compound  space group  system  functional  remark  result
TlSO₂F  P2₁/m  -  EV93  -  hole mass (harmonic mean over directions) 2.016 m_e
Na₂AgPO₄  I4̄2m  -  r2SCAN meta-GGA  -  hole mass (harmonic mean over directions) 1.703 m_e
BaSr3SeTe3  Amm2  -  HSE06 hybrid DFT  -  hole mass (harmonic mean over directions) 0.394 m_e; energy of mixing from Ba4SeTe3 and Sr4SeTe3 in the Cmmm structure 5.332 meV/atom
ScSbSeTe₂  C2/m  ultrathin sheet, 1L  rVV10  -  hole mass (harmonic mean over directions) 0.501 m_e
K₂AuI₂Br₃  P1  -  r2SCAN+rVV10  doubtful  hole mass (harmonic mean over directions) 0.293 m_e
CaZrNbVO₈  I4̄m2  -  r2SCAN meta-GGA  -  hole mass (harmonic mean over directions) 6.522 m_e; shear modulus (Hill average) 49.26 GPa; Young's modulus (Hill average) 133.0 GPa; elastic constant C11 253.6 GPa; elastic constant C12 75.92 GPa; elastic constant C13 95.19 GPa
Sc₄Te₃SeCl₄  Fmm2  -  r2SCAN+D3(BJ)  doubtful  hole mass (harmonic mean over directions) 0.388 m_e
BaLaNO  R3m  -  TM  -  hole mass (harmonic mean over directions) 1.185 m_e
Rb₄K₄Ag₄AsP₃  Cm  -  DFT (PBEsol)  doubtful  hole mass (harmonic mean over directions) 2.615 m_e
SnPtO₄  C2/m  -  OFR2  -  hole mass (harmonic mean over directions) 2.404 m_e
CrAlF₆  R3̄  -  DFT-LDA  -  hole mass (harmonic mean over directions) 5.295 m_e; largest spin moment on one atom 2.931 μB
K4Zn2PbSn  Amm2  -  r2SCAN meta-GGA  -  hole mass (harmonic mean over directions) 0.768 m_e
Sr₂SnI₆  C2/m  ultrathin sheet, 1L  HLE17  -  hole mass (harmonic mean over directions) 1.900 m_e
In₃AlGaP₅  Pm  -  DFT (PBEsol)  -  hole mass (harmonic mean over directions) 0.196 m_e; energy of mixing from In3Al2P5 and In3Ga2P5 in the R3m structure 0.650 meV/atom
K₄ICl₃  Pm3̄m  -  LAK  -  hole mass (harmonic mean over directions) 1.327 m_e; energy of mixing from KCl and KI in the Fm-3m structure 58.91 meV/atom
CaP4  P21/c  -  vdW-DF3-opt2  -  hole mass (harmonic mean over directions) 0.546 m_e
Ga₂SiS  I4̄2d  -  vdW-DF2  -  hole mass (harmonic mean over directions) 0.147 m_e; shear modulus (Hill average) 30.29 GPa; Young's modulus (Hill average) 75.01 GPa; elastic constant C11 75.20 GPa; elastic constant C12 35.79 GPa; elastic constant C13 31.78 GPa
Bi₃Sb₃S₄Te₅  P1  ultrathin sheet, 1L  r2SCAN+D3(BJ)  -  hole mass (harmonic mean over directions) 0.351 m_e
K₂Na₂OBr₂  I4/mmm  -  WC  doubtful  hole mass (harmonic mean over directions) 1.473 m_e
CsRb₂Ag₃BiSb  R3m  -  SCAN+rVV10  -  hole mass (harmonic mean over directions) 0.568 m_e
AlPS₄ (aluminum thiophosphate)  C2/m  ultrathin sheet, 2-layer-thick film  HLE16  -  hole mass (harmonic mean over directions) 1.477 m_e
Al₄PAsSb₂  P3m1  -  optB88-vdW  -  hole mass (harmonic mean over directions) 0.276 m_e
ZrSnS2Se2  Pmn21  sheet, 1 layer  rVV10  doubtful: the gap is so narrow that the bands may be inverted  hole mass (harmonic mean over directions) 0.392 m_e
SnSi₂N₄  Pm  -  r2SCAN+rVV10  doubtful  hole mass (harmonic mean over directions) 1.677 m_e
Zn₄Si₃GeO₁₂  R3  -  r2SCAN meta-GGA  -  hole mass (harmonic mean over directions) 2.090 m_e; energy of mixing from ZnGeO3 and ZnSiO3 in the R3c structure 6.209 meV/atom
CdBr₂ (cadmium bromide)  R3̄m  ultrathin sheet, 3-layer-thick film  rVV10  doubtful  hole mass (harmonic mean over directions) 0.970 m_e
PbBrI  P6̄2m  -  r2SCAN-L  -  hole mass (harmonic mean over directions) 0.816 m_e
Li₂AlGaSeTe₃  P1  -  r2SCAN meta-GGA  -  hole mass (harmonic mean over directions) 0.461 m_e; shear modulus (Hill average) 15.62 GPa; Young's modulus (Hill average) 40.38 GPa; highest zone-centre vibration of the computed cell 343.9 cm⁻¹; energy of mixing from Li2Al2SeTe3 and Li2Ga2SeTe3 in the C2 structure 0.507 meV/atom; Poisson's ratio (Hill average) 0.292
B₈As₃P₅  Cm  -  r2SCAN+D4  -  hole mass (harmonic mean over directions) 0.322 m_e
ZnCN₂ (zinc cyanamide)  R3̄m  -  DFT-LDA  doubtful  hole mass (harmonic mean over directions) 0.900 m_e
V2OH2F2  C2/c  -  HISS  doubtful  hole mass (harmonic mean over directions) 5.253 m_e
LiNbSO  C2/m  -  DFT (PBEsol)  doubtful: the cells may differ in a second way, such as a distortion that only some of them made, so their differences needn't come from the stated change  hole mass (harmonic mean over directions) 0.621 m_e